Computed values

4H-SiC [P63mc], Be on Si's site, on the 2b site with 4 C neighbours at a mean 1.89 Å by HSE06 hybrid DFT (remark: may be too deep; a lower state may be missing) => PL FWHM (300 K, electron capture, initial charge -1) 0.55 eV
w-AlN, Co$_\text{i}$ by HSE06 hybrid DFT (remark: a lower state may be missing; this method missed its lab check on levels) => PL FWHM (300 K, electron capture, initial charge +2) 0.64 eV
monoclinic HfZrO$_4$ [P2$_1$], Ta$_\text{Zr}$, an ordered alloy by DD-RSH-CAM (remark: this method missed its lab check on levels) => full width at half maximum of the emission band at 300 K for hole capture at charge 0 0.69 eV
Si2ON2 [Cmc21], interstitial Zn by HSE06 hybrid DFT (remark: a lower state may be missing; this method missed its lab check on levels) => full width at half maximum of the emission band at 300 K for hole capture at charge 0 0.69 eV
orthorhombic ZrO$_2$ [Pca2$_1$], Ag$_\text{Zr}$ by DD-RSH-CAM => PL FWHM (300 K, electron capture, initial charge -2) 0.71 eV
ScAl7N8 [Cm], Ta on Sc's site, an ordered alloy by HSE06 hybrid DFT => full width at half maximum of the emission band at 300 K for hole capture at charge +1 0.66 eV
HfO2 [Pca21], Ir on Hf's site by DD-RSH-CAM => PL FWHM (300 K, electron capture, initial charge 0) 0.65 eV
zinc-blende GaP [F-43m], interstitial Ru by DD-RSH-CAM (remark: a lower state may be missing; this method missed its lab check on levels) => PL FWHM (300 K, electron capture, initial charge +1) 0.26 eV
zincblende ZnSe, Ag$_\text{Zn}$ by DD-RSH-CAM (remark: this method missed its lab check on levels) => PL FWHM (300 K, electron capture, initial charge 0) 0.24 eV